Simulation summary

Calculations on a vacuum-separated Hf$_{0.5}$Zr$_{0.5}$O$_{2}$ (101) slab containing 8 cation planes and constructed from the non-centrosymmetric orthorhombic structure (space group Pca2_1) (polar axis along c, alternating Hf and Zr planes, 4 H$_{2}$O adsorbed on each surface and 1 H⁺ transferred from the positive to the negative surface per 37 Å² cell) with r2SCAN+rVV10 (remark: not checked against measurements) yield a (d_1,2 − d$_{bulk}$)/d$_{bulk}$ for cation planes numbered from the +P face of 1.6 %, a (d_2,3 − d$_{bulk}$)/d$_{bulk}$ for cation planes numbered from the +P face of -2.7 %, a (d_3,4 − d$_{bulk}$)/d$_{bulk}$ for cation planes numbered from the +P face of 2.0 %, a (d_4,5 − d$_{bulk}$)/d$_{bulk}$ for cation planes numbered from the +P face of -0.8 %, a (d_5,6 − d$_{bulk}$)/d$_{bulk}$ for cation planes numbered from the +P face of 0.1 % and a (d_6,7 − d$_{bulk}$)/d$_{bulk}$ for cation planes numbered from the +P face of -0.1 %.
Calculations on a freestanding (010)-oriented antipolar Pbca HfO$_{2}$ thin film with a thickness of 6 cation layers (hkl relative to a 10.0 Å × 5.2 Å × 5.0 Å cell, unpassivated) with r2SCAN+rVV10 (remark: this method missed its lab check) yield a (d_1,2 − d$_{bulk}$)/d$_{bulk}$ for cation planes numbered from the surface (mean over both sides of the slab) of -4.2 %, a (d_2,3 − d$_{bulk}$)/d$_{bulk}$ for cation planes numbered from the surface (mean over both sides of the slab) of 0.5 % and a (d_3,4 − d$_{bulk}$)/d$_{bulk}$ for cation planes numbered from the surface (mean over both sides of the slab) of 0.2 %.
Calculations on a vacuum-separated ZrO$_{2}$ (010) slab containing 8 cation planes and constructed from the non-centrosymmetric orthorhombic structure (space group Pca2_1) (polar axis ∥ c, adsorbate-free) with r2SCAN+rVV10 (remark: this method missed its lab check) yield a (d_1,2 − d$_{bulk}$)/d$_{bulk}$ for cation planes numbered from the surface (mean over both sides of the slab) of -3.5 %, a (d_2,3 − d$_{bulk}$)/d$_{bulk}$ for cation planes numbered from the surface (mean over both sides of the slab) of 0.3 %, a (d_3,4 − d$_{bulk}$)/d$_{bulk}$ for cation planes numbered from the surface (mean over both sides of the slab) of -0.5 % and a (d_4,5 − d$_{bulk}$)/d$_{bulk}$ for cation planes numbered from the surface (mean over both sides of the slab) of 0.1 %.